Q: What does PBE+U give for GdFe9Ge2 [I41/amd]?
A: The maximum local spin moment is 7.040 μB.

Q: What does vdW-DF-C09 give for 4H-silicon carbide (biaxial ε$_{∥}$ = +2.25%, (0001) plane)?
A: The calculated min. direct gap is 3.208 eV.
Measurements on unstrained SiC (3C, F-43m) find a smallest direct gap of 6.0 eV (298 K).

Q: What does RPBE give for tetragonal SrCaIrO$_{4}$ [I4mm, tetragonal]?
A: The magnetic moment is 0.06 μ_B/atom.

Task: estimate the DFT-LDA result for monoclinic Ta$_{2}$O$_{5}$ (tantalum pentoxide) [C2/m, monoclinic] (biaxial ε$_{∥}$ = -1%, (001) plane).
Answer: calculated band gap E$_{g}$ 2.03 eV
As measured, unstrained Ta2O5 (phase not stated) has a band gap of 3.9 eV.

Q: What does HSE06@PBE give for cubic SnO$_{2}$ (tin dioxide) [Fd$\bar{3}$m, cubic]?
A: The calculated min. direct gap is 3.524 eV.
Experiment gives SnO2 (P42/mnm) a band gap of 3.6 eV (bulk).

Task: estimate the r2SCAN meta-GGA result for rhombohedral ordered Mg$_{0.2}$Zn$_{0.8}$S [R3m, rhombohedral] (-3.6% axial strain along [11$\bar{2}$0] at fixed cross-section).
Answer: strain energy 10.58 meV per atom and uniaxial stress (tension positive) -4.642 GPa

Task: estimate the PET-OMat-S (machine-learned potential) result for HfZrMo2O8 [Pmmm].
Answer: volume 10.7 Å3/atom

Task: estimate the DFT (PBEsol) result for orthorhombic NbOS [Cmmm, orthorhombic] (at 8 GPa).
Answer: DOS within ~0.2 eV of E$_{F}$ 0.506 states/eV per atom